DFT results

r2SCAN+rVV10 run on (10-10)-oriented B4 ZnO surface finished: surface energy γ = 1.30 J/m²
r2SCAN run on (10-11)-oriented Ti2CuN surface (P63/mmc, No. 194) finished: surface energy γ = 1.91 J/m²
PBE run on (111)-oriented Pt3Al surface (Pm-3m, No. 221) finished: surface energy γ = 1.60 J/m²
r2SCAN run on calcite-type GaBO3 (R-3c), (01-18) surface finished: surface energy γ = 1.15 J/m²